HCOOH adsorbate on the clean (0001) surface of titanium, adsorbed without dissociation, 0.84/nm² | r2SCAN+rVV10 (remark: the slab's magnetism is unchecked; the slab's magnetism is probably much exaggerated; at best metastable, as a reacted form is lower in r2SCAN+rVV10) | length of the shortest adsorbate-to-surface C-Ti bond: 2.19 angstrom | length of the shortest adsorbate-to-surface O-Ti bond: 2.10 angstrom | largest-magnitude change in C-O bond length on adsorption (signed): 0.207 angstrom | largest-magnitude change in C-H bond length on adsorption (signed): -0.007 angstrom | largest-magnitude change in O-H bond length on adsorption (signed): -0.001 angstrom
CF2 on TiN(111) covered by a full layer of F at the positions the next N atoms would take, adsorbed without dissociation, 1.08/nm² | rev-vdW-DF2 (remark: an idealized termination; a bond of the surface opens) | length of the shortest adsorbate-to-surface C-Ti bond: 2.16 angstrom